Calculated properties

rev-vdW-DF2 predicts that the elementary step Ir(CH2CHCH)(CO)3* + * → Ir(CO)3* + CH2CHCH* on Ir(211) has a length of the breaking Ir-C bond in the transition state of 2.89 Å, an imaginary frequency of the transition state (magnitude, rigid slab) of 83 cm⁻¹, a total net Bader charge of the adsorbed species in the TS geometry of -0.32 e and a zero-point vibrational energy correction to the forward reaction barrier of -0.04 eV.